Simulation summary

## Al2ScPd3 (P4/mmm)
DFT (PBEsol) results
frequency of the lowest Γ-point optical mode (negative values denote imaginary frequencies): 84.13 cm⁻¹
300 K lattice-scattering resistivity in the basal plane: 12.42 μΩ·cm
ρ$_{ph}$(300 K) along c: 16.36 μΩ·cm
electron-phonon coupling parameter: 0.389
electron mean free path (EMFP) at 300 K: 10.50 nm

## MgCdO2 (R3m)
r2SCAN meta-GGA results
mean atomic volume: 14.0 Å^3/atom